First-principles data

Compound	Method	Remark	Result
junction between β-Ga2O3 and β-(AlxGa1−x)2O3 (x = 0.75), (−201) orientation, at the in-plane lattice constant of β-Al0.5Ga1.5O3	a dielectric-dependent hybrid + spin-orbit coupling	-	band offset CBM(β-Al1.5Ga0.5O3) − CBM(β-Ga2O3) 1.236 eV; computed Eg(β-Ga2O3) 5.163 eV; computed Eg(β-Al1.5Ga0.5O3) 6.791 eV
a-Ti0.7Ga0.3O1.85 deposited on MoTe2 monolayer	dielectric-dependent PBE0	a learned potential made the glass; this method failed its lab check	computed forbidden gap width of the dielectric 5.020 eV
Sb(0001) on Ti-ended Ti2SC(0001) (211 MAX structure)	r2SCAN+rVV10	-	ideal work of separation (W_sep) 2.08 J m⁻²; contact angle 0 °; equilibrium interfacial distance d0 2.34 Å
CoAl (110)–ZrO2 (−111) (baddeleyite type) interface	r2SCAN+rVV10	-	equilibrium interfacial distance d0 1.37 Å
GdGaO3 (100)/YScO3 (100)	r2SCAN+rVV10 with HSE06 band edges	4f levels left out	band offset VBM(GdGaO3) − VBM(YScO3) -0.27 eV; band offset CBM(GdGaO3) − CBM(YScO3) -0.75 eV
TmNiSb (110)/La2Hf2O7 (110)	r2SCAN+rVV10 with HSE06 band edges	4f levels left out	band offset VBM(TmNiSb) − VBM(La2Hf2O7) 4.36 eV; band offset CBM(TmNiSb) − CBM(La2Hf2O7) -1.16 eV
Fm-3m Cu(111) on Pm-3m TmTl(111)	r2SCAN+rVV10	-	separation work 2.32 J m⁻²; minimum interfacial distance 2.63 Å; ΔΦ (Cu relative to TmTl) 0.70 eV
Cd (0001)–sinoite-type Si2N2O (110) interface	r2SCAN+rVV10	-	equilibrium interfacial distance d0 2.15 Å
a-HfO2 deposited on WSe2 monolayer	r2SCAN with hybrid band edges	a learned potential made the glass; this method failed its lab check	conduction band discontinuity (HfO2 relative to WSe2) 1.555 eV; valence band discontinuity (barrier for holes) 2.914 eV
Cu (001)–aluminium diboride-type MgB2 (10−11) interface	r2SCAN+rVV10	-	ideal work of separation (W_sep) 2.79 J m⁻²; work of adhesion (capped at twice the metal surface energy) 2.79 J m⁻²; contact angle 68 °; equilibrium interfacial distance d0 1.69 Å
GaTe monolayer in contact with W (110)	r2SCAN+rVV10 with HSE06 band edges	this method failed a lab check: a barrier's change between two contacts, against spectra	n-type Schottky barrier 0.705 eV; p-type Schottky barrier 1.417 eV
ZrNCl/PtSe2 van der Waals heterostructure	r2SCAN+rVV10 with HSE06 band edges	this method failed a lab check: barrier for holes	band offset VBM(PtSe2) − VBM(ZrNCl) 1.571 eV